Calculated properties

Fe₃Ni₃Ga₂ [Fmmm] / GGA-PBEsol (remark: doubtful: it relaxed to a cell whose proportions differ from the given one's by over 8%) / energy of mixing from Fe3Ga and Ni3Ga in the Pm-3m structure: 39.75 meV/atom / Poisson's ratio (Hill average): 0.345 / longitudinal speed of sound in a polycrystal: 5.684 km/s / transverse speed of sound in a polycrystal: 2.767 km/s / elastic Debye temperature: 411.4 K